First-principles data

We ran DD-RSH-CAM on Er on Zr's site in HfZrO4 (P-1) (an ordered alloy) (remark: this charge state isn't settled) and found that its displacement of Er from the lattice site in charge state +3 is 0.21 Å.